Al4Sb3As (space group P-43m), Sn on Al's site, an ordered alloy, in the growth that favours it most, with chemical potentials relative to the elements of -0.01 eV for Sn and -0.48 eV for Al
functional: r2SCAN+rVV10 with HSE06 band edges
remark: not checked against measurements
E_form at the VBM (q = +1): -0.37 eV
E_form at the VBM (q = -1): 2.65 eV
formation energy with the Fermi level at midgap: 0.34 eV

amorphous SiO2 with 4.1 OH per nm², band of the antisymmetric Si-O stretch of O bonded to two Si (mixed with the Si-O stretch of OH bonded to Si; bend of OH bonded to Si; the lower in wavenumber of 2 such; 2 modes per cell) at the reacting site after the step O-H* + O-Si(nPr)Cl2* → (O)2Si(nPr)Cl* + HCl (earlier: Si(nPr)Cl3 binds at O-H and loses Cl as HCl), 1.5 nm² cell
functional: r2SCAN+rVV10
remark: such values missed their lab check in r2SCAN+rVV10; one small patch, and a learned potential made the glass; the product may have lower forms
intensity-weighted mean harmonic frequency: 951 cm⁻¹
harmonic wavenumber ν̃ of the deuterated analogue (D instead of H): 899 cm⁻¹

β-gallium(III) oxide, zinc-on-gallium substitution next to a tin-on-gallium substitution, charge +1, spin 1/2, on the Ga site with 4 O at a mean 1.84 Å and the Ga site with 6 O at a mean 2.00 Å, about Cs symmetry, nucleus: Sn with 6 O at 2.01 to 2.10 Å, part of the defect, 3.73 Å from the atom with the most spin
functional: PBEsol on HSE06 geometries
remark: the isotropic part lacks core polarization
isotropic component of the tin-119 hyperfine tensor: 11.2 MHz
A_dip(¹¹⁹Sn) (A∥ = A_iso + 2A_dip): -0.07 MHz

fluorinated monoclinic HfO2(-111), with 18.3 F per nm², ligand transfer F* + TiCl4 → Cl* + TiFCl3, which hands Cl to a top Hf atom (originally bonded to 5 F and 3 O; already with 2 Cl in place of as many F; already 2.8 Å from its original site), 1.31 nm² cell
functional: transition-state theory on HSE06-D3(BJ)//r2SCAN+rVV10
remark: r2SCAN+rVV10 missed its lab check on barriers; a higher saddle may lie on the way; a lower path may exist; the barrier may be largely the molecule's release from another site; the starting surface has a lower form; the surface is metastable, as it has a lower form
log10 of the reaction rate per free site (s⁻¹) from the gas at 1 Torr and 250 °C: -4.3
log10 of the reaction rate per free site (s⁻¹) from the gas at 1 Torr and 350 °C: -3.6

α-Al2O3 (space group R-3c), C on O's site next to N on O's site, in its lowest form at each charge
functional: r2SCAN meta-GGA
remark: the spin is unsure; not checked against measurements
relaxation volume for q = +1, EF at the VBM: 7.2 Å³
relaxation volume (charge state +1, electron reservoir at the CBM): 15.1 Å³

bare CoSi2(111), ending in a Si-Co-Si trilayer, recoil ejection of Si from the surface, kick along the outward normal to the Si atom, which has 3 Si-Si and 3 Si-Co bonds to the surface and is outermost, 1.10 nm² cell at 0 K, one trajectory after a recoil of 6.962 eV
functional: r2SCAN molecular dynamics
magnetization integrated over the atomic spheres of the Si at 89.27 fs: 0.54 μB
magnetization integrated over the atomic spheres of the Si at 121.07 fs: 0.56 μB

H-terminated Si(111) (one H per surface Si atom), recoil ejection of SiH from the surface, θ = 50° from the outward normal, φ random over open azimuths, SiH kicked as a whole, 3 Si-Si surface bonds, Si 1.50 Å beneath the highest atom, 1.15 nm² cell, T = 0 K
functional: r2SCAN molecular dynamics
remark: this method missed its lab check on differences between elements' cohesive energies; it passes close to another atom; a weaker kick sends it skimming sideways, and might free it in the end
recoil energy at the ejection threshold: 10.0 eV
Eth(recoil)/E_removal(frozen atoms): 1.44

amorphous ternary oxide containing gallium and zinc in a mole ratio of 1 to 5, Zn atom (bonded to 4 O and 1 H; to 4 O without the defect; 2.23 Å from the defect) at an O vacancy holding one H (charge -1; as H on metal; the missing O was bonded to 2 Ga and 1 Zn; nearest metals Ga at 1.4 Å, Ga at 1.6 Å, Zn at 1.7 Å, Zn at 3.2 Å and Zn at 3.3 Å)
functional: r2SCAN meta-GGA
remark: not checked against measurements; a learned potential made the glass; it may ionize in a larger cell; metals trap two of the electrons, and in HSE06 such forms are almost never as stable as charge +1; without the cell's charged background, about 0.2 eV higher per unit of positive charge; with the core hole its sign may differ
ΔEB(Zn 1s, initial state) with respect to the pristine-film Zn average: -0.34 eV
initial-state ΔBE(Zn 1s) vs. the same atom without the defect: -0.34 eV